Computed values

Calculations on a Mo-for-Al substitution in sapphire (Al2O3) (overall spin moment 2 μB when the defect charge is -1, 1 μB when it is -2) with HSE06 yield a transition level ε(2−/1−) measured from the VBM of 7.81 eV and a transition level ε(2−/1−) measured down from the CBM of 0.30 eV.